Simulation summary

orthorhombic Fe1 Lu1 O3 (space group Cmcm) / r2SCANh / theoretical minimum direct energy gap: 2.69 eV / density ρ: 8.74 g cm⁻³ [measured: Fe1 Lu1 O3 (Pnma): density 8.46 g/cm³ (single crystal, X-ray density, X-ray diffraction); Fe1 Lu1 O3 (orthorhombic perovskite, Pnma): optical gap 2.06 eV (powder, UV-visible absorbance)]
tetragonal Si4 Sr1 Y1 (space group I$\bar{4}$m2) / DFT (r2SCAN) / density ρ: 3.80 g cm⁻³ / formation energy with respect to competing phases: 47 meV/atom / cohesive energy (E$_{coh}$): 4.58 eV/atom / total density of states (TDOS) at E$_{F}$: 0.32 per eV per atom